First-principles data

Crystal & Symmetry & System & Functional & Remark & Ordinary weak-field Hall coefficient at 295 K (negative if electron-like) (field along a) [×10⁻¹⁰ m³/C] & Ordinary weak-field Hall coefficient at 295 K (negative if electron-like) (field along c) [×10⁻¹⁰ m³/C] & Ordinary weak-field Hall coefficient at 295 K (negative if electron-like) (averaged over directions) [×10⁻¹⁰ m³/C] \\
\hline
CaGa4 & I4/mmm & r2SCAN structure & r2SCAN + spin-orbit coupling + Boltzmann transport with a constant mean free path & the same calculation in r2SCAN missed its lab check; so anisotropic that a polycrystal's value can lie far from the mean & 4.25 & 7.87 & 5.46 \\